formula & space group & case & method & remark & result & measured \\
\hline
Pt₅Ni₇ & No. 12 & - & DFT (PBEsol) & - & a-axis length 7.371 Å; cell parameter along the b axis 7.468 Å; length of lattice vector c 5.772 Å & - \\
Ta2NbV3N6 & P-6 & neutral V vacancy (3-fold site), 36-atom cell, from the pure elements & PET-MAD-S 1.6 (machine-learned potential) & - & ΔEf 4.3 eV & - \\
TaW₃S₅Te₃ & No. 6 & neutral Te-site vacancy (site 1 of 3), 24-atom supercell & DFT (LDA) & - & DOS within ~0.4 eV of EF 0.394 states/eV per atom & - \\
zinc orthosilicate & No. 121 & - & DFT (LDA) & doubtful: it includes the strain energy of another functional's geometry & formation energy from the elements -2.3 eV atom⁻¹ & Zn2SiO4 (willemite, R-3): formation enthalpy = -1584 kJ/mol (298 K) \\
Mg2Pt3Al & Cmmm & (010) surface, 12.3 Å film & DFT (LDA) & - & DOS within ~0.2 eV of EF 0.357 states/eV per atom & - \\
iron(II) diphosphate & - & (010)-cut slab, roughly 12 Å in thickness, outermost Fe sites occupied by Co & hybrid DFT (HSE06) & doubtful: this k-mesh is coarse for a metal & EA 3.2 eV & - \\
orthorhombic InS & Pnnm & Cr substituting for S, 1 in 16 & SCAN+rVV10 & doubtful: it includes the strain energy of another functional's geometry & substitution energy E_sub 4.0 eV & - \\
Ba₂OsInO₆ & No. 225 & - & hybrid DFT (HSE06) & not the ground state & theoretical largest eigenvalue gap in the neighborhood of the Fermi level 2.246 eV; theoretical highest occupied to lowest unoccupied eigenvalue gap 2.246 eV; max. atomic spin moment ms 2.160 μB & - \\
RbMnVBr₆ & No. 149 & neutral vanadium self-interstitial, 27-atom cell, chemical potentials of the pure elements & DFT (r2SCAN) & doubtful: the reference from which the result counts may be unsound & ΔEf -2.6 eV & - \\
YSc₂AlO₆ & No. 146 & - & HISS & - & theoretical largest eigenvalue gap in the neighborhood of the Fermi level 7.181 eV; theoretical highest occupied to lowest unoccupied eigenvalue gap 7.181 eV & - \\
TiNi₂Cu & No. 123 & (110) slab, 10.7 Å thin film & r2SCAN+rVV10 & - & DOS within ~0.2 eV of EF 0.419 states/eV per atom & - \\
Ca₆TiO₈ & No. 225 & neutral O self-interstitial, 30-atom cell, chemical potentials of the pure elements & hybrid DFT (HSE06) & doubtful: it includes the strain energy of another functional's geometry & ΔEf 0.8 eV & - \\
BaAuIn₂Si & No. 107 & (100) slab, 6.9 Å thin film & DFT (PBEsol) & - & surface energy per unit area 0.7 J/m2 & - \\
Zn₂CdO₃ & No. 36 & (110) slab, 10.1 Å thin film & DFT (PBEsol) & - & theoretical direct gap Eg,dir 0.755 eV & - \\
CoGa₂Al₆ & No. 189 & - & r2SCAN+rVV10 & - & cell volume per atom 15 Å3/atom & - \\
ZnInF5 & C2/c & - & PBEsol0 & - & theoretical largest eigenvalue gap in the neighborhood of the Fermi level 6.197 eV; theoretical highest occupied to lowest unoccupied eigenvalue gap 6.197 eV & - \\
dimagnesium silicide & No. 189 & neutral Si-site vacancy (site 1 of 2), 54-atom simulation cell, Mg-rich chemical potentials & MS2 & doubtful: it includes the strain energy of another functional's geometry & ΔEf 1.2 eV & - \\
K₂CdSnS₄ & No. 121 & - & DFT (r2SCAN) & - & mh* (harmonic average over directions) 1.146 m_0 & - \\
RuRh & - & (10-11)-cut slab, approximately 9 Å in thickness, {20-21}-oriented in the parent hexagonal frame, platinum in place of the outermost rhodium & HISS & - & theoretical E_gap 0.0 eV & - \\
Be₂HgZnSe₄ & No. 8 & - & DFT (PBEsol) & - & formation energy from the elements -0.5 eV atom⁻¹ & - \\
Ti₂NbZn & No. 123 & substitutional Ta impurity at the Nb site, on 1 of 8 sublattice sites & DFT (r2SCAN) & - & substitution energy E_sub 0.2 eV & - \\
TiV₂Mo & No. 225 & (110) slab, 4.3 Å thin film & DFT (r2SCAN) & - & E_vac − EF 4.3 eV & - \\
platinum monoboride & No. 166 & substitutional Cl impurity at the B site, on 1 of 14 sublattice sites & optB88-vdW & - & DOS within ~0.4 eV of EF 0.271 states/eV per atom & - \\
Zr₃FeAl₃Si₂ & No. 189 & (10-10) slab, 11.4 Å thin film & DFT (PBEsol) & - & DOS within ~0.2 eV of EF 0.447 states/eV per atom & - \\